First-principles data

Q: What does r2SCAN give for Hf₃V₇MnAl (P3m1)?
A: The mass density is 8.30 g/cm³, the decomposition energy (negative if stable) is 118 meV per atom, the cohesive energy per atom is 4.91 eV per atom and the electronic density of states at the Fermi level N(E_F) is 0.94 per eV per atom.

Q: What does r2SCAN give for GaNbWO6 (Cmmm) (no spin)?
A: The calculated band gap is 0.3 eV.

Task: estimate the r2SCAN+rVV10 result for NiSnSb₂S₆ (P2₁/c).
Answer: max. atomic moment 1.38 μ_B, saturation magnetization 0.00 T and FM stabilisation energy against the most favourable competing order -22 meV per magnetic atom

Q: What does r2SCAN+rVV10 give for MgSiO₂(CO₃) (P2₁)?
A: The mass density is 2.65 g/cm³, the decomposition energy (negative if stable) is 187 meV per atom and the cohesive energy per atom is 5.94 eV per atom.

Q: What does r2SCAN give for the (001) surface of K3LiGe4 (Pnma)?
A: The ionization potential (IP) is 2.3 eV.

Task: estimate the r2SCAN+U result for Cu₂SiO₄ (I4₁/amd).
Answer: shear modulus 62 GPa and Young's modulus 158 GPa

Task: estimate the r2SCAN result for Ti₅NiN (P4/mmm).
Answer: mass density 5.32 g/cm³, cohesive energy per atom 5.38 eV per atom and electronic density of states at the Fermi level N(E_F) 0.834 per eV per atom

Task: estimate the r2SCAN+rVV10 result for CuHfSnO₅ (P2₁2₁2₁).
Answer: cell volume per atom 12 Å^3/atom

Task: estimate the r2SCAN result for Sc4InN5 (R-3m).
Answer: net magnetic moment μ 0.0 μ_B/atom

Task: estimate the r2SCAN result for Ba₂Cu₂Se₃ (P2₁/m).
Answer: cell volume per atom 26 Å^3/atom

Task: estimate the r2SCAN+rVV10 result for La₂ZnZrO₆ (P2₁/c).
Answer: cell volume per atom 13 Å^3/atom

Task: estimate the r2SCAN+rVV10 result for ScSbSe2 (C2/m).
Answer: formation energy from the elements -1.2 eV per atom

Q: What does r2SCAN give for CaPtOF₂ (P3̄m1)?
A: The net magnetic moment μ is 0.0 μ_B/atom.

Q: What does r2SCAN+U+rVV10 give for CrSi₄O₁₁ (Pmc2₁)?
A: The mass density is 2.25 g/cm³ and the decomposition energy (negative if stable) is 79 meV per atom.

Task: estimate the r2SCAN+rVV10 result for Sn₃O₅Te (P1̄).
Answer: cell volume per atom 16 Å^3/atom

Task: estimate the r2SCAN+rVV10 result for Ge₂Se₃ (P3̄1m) (no spin).
Answer: calculated minimum vertical gap between the valence and conduction bands 1.22 eV

Task: estimate the r2SCAN result for V₅O₆ (P3₁12).
Answer: shear modulus 96 GPa and Young's modulus 244 GPa

Task: estimate the r2SCAN result for Mg₂RuIn₂ (Pn3̄m).
Answer: mass density 5.38 g/cm³ and cohesive energy per atom 3.07 eV per atom

Q: What does r2SCAN give for ScMoN₂ (P4̄m2)?
A: The cell volume per atom is 11 Å^3/atom.

Task: estimate the r2SCANh result for YScO₃ (R3c).
Answer: calculated minimum vertical gap between the valence and conduction bands 6.06 eV, mass density 4.73 g/cm³ and decomposition energy (negative if stable) 36 meV per atom
Measurements on YScO3 (perovskite, Pnma) find a density of 4.931 g/cm³ (from unit-cell volume).

Task: estimate the r2SCAN+rVV10 result for PtSb₄Si₄Te₁₁ (P1).
Answer: shear modulus 13 GPa and Young's modulus 34 GPa

Task: estimate the r2SCANh result for MgAlH₅ (P2₁/c).
Answer: calculated band gap 4.0 eV

Q: What does r2SCAN give for InHfSbS₅ (Pnma)?
A: The mass density is 5.26 g/cm³, the decomposition energy (negative if stable) is 34 meV per atom and the cohesive energy per atom is 4.24 eV per atom.

Q: What does r2SCAN give for LaPt (P6₃/mmc)?
A: The mass density is 10.42 g/cm³, the cohesive energy per atom is 6.02 eV per atom and the electronic density of states at the Fermi level N(E_F) is 0.574 per eV per atom.